Crystal; System; Functional; Remark; Result
InGaZnO4 in the amorphous state; "Zn atom (bonded to 5 O; 3.78 Å from the defect) at an O vacancy holding one H (charge +1; as H on metal; the missing O was bonded to 3 In and 1 Ga; nearest metals Ga at 1.9 Å, In at 2.2 Å, In at 2.4 Å, In at 2.6 Å and Ga at 3.6 Å)"; LAK on r²SCAN geometries; "such values missed their lab check; a learned potential made the glass; the sign means little, as η is near 1"; C_Q (e²qQ/h) of ⁶⁷Zn -13.5 MHz
rearranged configuration of a-SiO2 with surface OH after HCl adsorption at 5.5 molecules/nm²; 1.45 nm² supercell; r²SCAN+rVV10; "a rebuilt layer, which a real surface needn't reach; one patch of a glass that a learned potential made"; ΔE_vac vs. the unmodified surface (referenced to the potential deep in the slab) 1.06 eV